Q: What does DFT (r2SCAN) give for Mn_V in alpha-O5V2 (25% Mn) (remark: doubtful)?
A: The maximum local spin moment is 1.651 Bohr magnetons.

Q: What does rVV10 give for a two-dimensional structure of MoSe4Sn in Cm (1 layer)?
A: The average DOS within approximately ±0.2 eV of the Fermi level is 0.411 states/eV per atom.

Task: estimate the DFT (r2SCAN) result for the (100) surface of ZrMnGe in I4/mmm (11.3 Å film).
Answer: average distance from each atom to its closest neighbor 2.685 angstrom, film thickness measured between the outermost atomic centers 9.943 angstrom and min. internuclear distance 2.607 angstrom

Task: estimate the DFT (PBEsol) result for the (001) surface plane of HfN4Ti4 in I4/m (6.3 Å film).
Answer: surface energy per unit area 1.65 J m-2